Computed values

compound	space group	case	functional	remark	DOS near EF (about ±0.4 eV) [states/eV per atom]
spinel MgV2O4	Fd-3m	Ca substituting for V, 12.5% Ca	DFT-r2SCAN	not the ground state; doubtful: the cells may differ in a second way, such as a distortion that only some of them made, so their differences needn't come from the stated change	0.291